Computed values

According to r2SCAN+rVV10, cubic dicesium sodium yttrium hexachloride (Fm-3m, no. 225) has an elastic constant (C11) of 50.9 GPa, an elastic constant (C12) of 11.4 GPa and an elastic constant (C44) of 11.4 GPa.